{"compound": "hexagonal GaMn12Sc2Ge11", "space_group": "P-6m2", "method": "DFT-r2SCAN", "net magnetic moment [μB per atom]": 0.0}
{"compound": "Na3Pa2PuTe6", "space_group": "C2/m", "method": "r2SCAN+rVV10", "net magnetic moment [μB per atom]": 0.0}
{"compound": "Mn2CoPt8", "space_group": "C2/m", "method": "DFT-r2SCAN", "net magnetic moment [μB per atom]": 0.3}
{"compound": "Rh3S4", "space_group": "Fd-3m", "method": "DFT-r2SCAN", "net magnetic moment [μB per atom]": 0.0}
{"compound": "SrCuAtO6", "space_group": "P312", "method": "DFT-r2SCAN", "net magnetic moment [μB per atom]": 0.0}
{"compound": "hexagonal Al2Cu3Zr", "space_group": "P6/mmm", "method": "DFT-r2SCAN", "net magnetic moment [μB per atom]": 0.1}
{"compound": "tetragonal Cu3Pd4Fe", "space_group": "P4/mmm", "method": "DFT-r2SCAN", "net magnetic moment [μB per atom]": 0.5}
{"compound": "K2PtNp3O12", "space_group": "R-3m", "method": "DFT-r2SCAN", "net magnetic moment [μB per atom]": 0.1}
{"compound": "MnInAlS4", "space_group": "Imma", "method": "DFT-r2SCAN", "net magnetic moment [μB per atom]": 0.0}
{"compound": "triclinic FeTi4P6O24", "space_group": "P-1", "method": "r2SCAN+U", "net magnetic moment [μB per atom]": 0.1}
{"compound": "triclinic WCrMg2O6", "space_group": "P1", "method": "r2SCAN+U", "net magnetic moment [μB per atom]": 0.0}
{"compound": "rhombohedral Ni9Sc2Y", "space_group": "R-3m", "method": "DFT-r2SCAN", "net magnetic moment [μB per atom]": 0.2}
{"compound": "monoclinic YbFeO2H2Cl2", "space_group": "Cm", "method": "r2SCAN+U+rVV10", "net magnetic moment [μB per atom]": 0.5}
{"compound": "VMnAl2", "space_group": "F-43m", "method": "DFT-r2SCAN", "net magnetic moment [μB per atom]": 0.1}
{"compound": "Sc6PuO12", "space_group": "R-3", "method": "DFT-r2SCAN", "net magnetic moment [μB per atom]": 0.1}
{"compound": "orthorhombic Cu3Ni13", "space_group": "Amm2", "method": "DFT-r2SCAN", "net magnetic moment [μB per atom]": 0.5}
{"compound": "tetragonal MnBaC", "space_group": "P4/nmm", "method": "r2SCAN+rVV10", "net magnetic moment [μB per atom]": 0.0}
{"compound": "monoclinic VTaSe4", "space_group": "C2/m", "method": "r2SCAN+rVV10", "net magnetic moment [μB per atom]": 0.0}
{"compound": "tetragonal PuPbKCl6", "space_group": "P42nm", "method": "r2SCAN+U", "net magnetic moment [μB per atom]": 0.6}
{"compound": "orthorhombic VI2Br", "space_group": "Amm2", "method": "r2SCAN+U+rVV10", "net magnetic moment [μB per atom]": 0.0}
{"compound": "orthorhombic CrHfGe", "space_group": "Pnma", "method": "DFT-r2SCAN", "net magnetic moment [μB per atom]": 0.0}
{"compound": "beta-Gd2B4O9", "method": "DFT-r2SCAN", "net magnetic moment [μB per atom]": 0.0}
{"compound": "K2CrO3", "space_group": "C2/c", "method": "r2SCAN+U", "net magnetic moment [μB per atom]": 0.3}
{"compound": "orthorhombic Au2AgMg3YGd2", "space_group": "Amm2", "method": "DFT-r2SCAN", "net magnetic moment [μB per atom]": 0.0}